## V [Im-3m], (110) surface, 8.4 Å film
r²SCAN results
DOS within ~0.2 eV of EF: 1.487 states/eV per atom

## TaNb2N3(010) slab [Amm2, orthorhombic], 7.3 Å film
PBEsol results
DOS within ~0.2 eV of EF: 0.546 states/eV per atom

## MnFeNi(11-20) slab [P3m1, trigonal], 6.1 Å film
PBEsol results
remark: doubtful
DOS within ~0.2 eV of EF: 1.631 states/eV per atom

## copper monoxide, (101)-oriented slab, about 10 Å thick
RPBE+D3 results
DOS within ~0.2 eV of EF: 0.619 states/eV per atom

## MnP, (001) film, about 9 Å thick, with As for the outermost P
r2SCAN+rVV10 results
remark: doubtful: the cells may be in different spin or electronic states, so their differences needn't come from the stated change
DOS within ~0.2 eV of EF: 0.432 states/eV per atom
degree of spin polarisation around EF: -52.62 %
maximum local spin moment: 3.057 Bohr magnetons

## Pt2Ga3 [P-3m1], (0001) surface, 5.2 Å film
PBEsol results
DOS within ~0.2 eV of EF: 0.398 states/eV per atom

## TaNbW2O8(010) slab [Cmmm, orthorhombic], 3.5 Å film
LDA results
DOS within ~0.2 eV of EF: 0.526 states/eV per atom

## BVCGe [R3m, rhombohedral], 2D slab, 3 layers
PBE+D3(BJ) results
DOS within ~0.2 eV of EF: 0.514 states/eV per atom